Computed values

r2SCAN+SOC predicts that SnAlNb6 (Pm-3, No. 200) has a D(E) averaged from about 0.2 eV below to about 0.2 eV above EF of 1.351 states/eV per atom.
r²SCAN gives Al3W4 (I4/mmm, No. 139) a D(E) averaged from about 0.2 eV below to about 0.2 eV above EF of 0.449 states/eV per atom.
optPBE-vdW gives InLaSi2 (P-3m1, No. 164) a D(E) averaged from about 0.2 eV below to about 0.2 eV above EF of 0.326 states/eV per atom.
r2SCAN+SOC predicts that AlCuMg (Imma, No. 74) has a D(E) averaged from about 0.2 eV below to about 0.2 eV above EF of 0.217 states/eV per atom.
HISS predicts that Al3Au4 (I4/mmm, No. 139) (+5.4% shear, axes [110] and [001]) has a D(E) averaged from about 0.2 eV below to about 0.2 eV above EF of 0.095 states/eV per atom, a strain energy of 9.314 meV per atom and a σ_shear of 3.531 GPa.
GGA-PBEsol predicts that La4Ni2Zn2BC (I4/mmm) has a D(E) averaged from about 0.2 eV below to about 0.2 eV above EF of 0.754 states/eV per atom.
GGA-PBEsol gives GaSc3 (I4/mmm, No. 139) a D(E) averaged from about 0.2 eV below to about 0.2 eV above EF of 1.212 states/eV per atom, an average Fermi velocity of 1.805 10⁵ m/s, an orientationally averaged unscreened plasma frequency of 2.729 eV, a c-axis Drude plasma frequency of 3.239 eV, an orientation-averaged ρλ product of 17.00 10⁻¹⁶ Ω m² and a ρλ perpendicular to the c-axis of 21.11 10⁻¹⁶ Ω m².
r2SCAN+D3(BJ)-ATM predicts that elemental sodium (Im-3m, No. 229) has a D(E) averaged from about 0.2 eV below to about 0.2 eV above EF of 0.433 states/eV per atom, an average Fermi velocity of 11.29 10⁵ m/s, an orientationally averaged unscreened plasma frequency of 6.220 eV and an orientation-averaged ρλ product of 13.92 10⁻¹⁶ Ω m². Experimentally, it has a plasma energy of 5.71 eV (bcc, optical).
LDA predicts that Al4CuTi (P3m1, No. 156) has a D(E) averaged from about 0.2 eV below to about 0.2 eV above EF of 0.682 states/eV per atom.
MS0 predicts that In2Pd (I4/mcm, No. 140) ((100) in-plane biaxial strain of +1.6%, no out-of-plane cell relaxation) (remark: doubtful) has a D(E) averaged from about 0.2 eV below to about 0.2 eV above EF of 0.365 states/eV per atom.
HISS gives InIr2Zr (Pmmm, No. 47) a D(E) averaged from about 0.2 eV below to about 0.2 eV above EF of 0.193 states/eV per atom and an average Fermi velocity of 9.536 10⁵ m/s.
MS2 predicts that BaZnGa (P63/mmc) has a D(E) averaged from about 0.2 eV below to about 0.2 eV above EF of 0.828 states/eV per atom.
MS2 gives Sn2Cu2Ag (P-6m2, No. 187) (using the PdCu2Sn2 cell parameters) a D(E) averaged from about 0.2 eV below to about 0.2 eV above EF of 0.368 states/eV per atom.
r²SCAN gives Ag2NiIr2 (R-3m, No. 166) a D(E) averaged from about 0.2 eV below to about 0.2 eV above EF of 0.865 states/eV per atom, an electron spin polarization in an energy window around EF of -23.25 % and a max. atomic spin moment ms of 0.602 Bohr magnetons.
MS2 predicts that Ta3Mo4 (R3m) has a D(E) averaged from about 0.2 eV below to about 0.2 eV above EF of 0.512 states/eV per atom.
HSE predicts that dimolybdenum nitride (P-31m, No. 162) (remark: doubtful) has a D(E) averaged from about 0.2 eV below to about 0.2 eV above EF of 0.449 states/eV per atom.